Simulation summary

At the DFT-PBEsol level, a (110) slab of zinc blende Si$_{0.5}$Ge$_{0.5}$ (slab thickness 3.9 Å, H-passivated) shows a surface energy γ relative to the bulk crystal and gas-phase H$_{2}$ of 0.228 J m-2.

At the PET-OMat-S (machine-learned potential) level, the (001) surface of diamond cubic Si (Fd-3m) (20.5 Å film, hydrogen-capped) shows a surface energy γ relative to the bulk crystal and gas-phase H$_{2}$ of 0.381 J m-2.

According to DFT-PBE, a (111) slab of Ge (slab thickness 19.7 Å, H-passivated) (remark: doubtful: it includes the strain energy of another functional's geometry) has a surface energy γ relative to the bulk crystal and gas-phase H$_{2}$ of 0.207 J m-2.

According to PBE+D4, a (10-10) slab of 4H-SiC (P6$_{3}$mc) (slab thickness 5.3 Å, H-passivated) (remark: doubtful: it includes the strain energy of another functional's geometry) has a surface energy γ relative to the bulk crystal and gas-phase H$_{2}$ of 0.223 J m-2.